Simulation summary

Formula  Symmetry  System  Theory  Result
KPb$_{2}$O$_{6}$I  No. 225  -  DFT (PBEsol)  V/N 15.1 A^3/atom
Na$_{3}$ScF$_{2}$Br$_{4}$  No. 139  -  PET-MAD-S 1.6 (machine-learned potential)  wavenumber of the lowest-lying optical phonon at the Brillouin zone centre (negative if imaginary) -55.52 1/cm
SnGeO$_{4}$  No. 65  -  DFT (PBE)  wavenumber of the lowest-lying optical phonon at the Brillouin zone centre (negative if imaginary) 120.3 1/cm
CdZnSeTe  No. 160  (0001) in-plane biaxial strain of -1.6%  DFT (PBE)  V/N 28.8 A^3/atom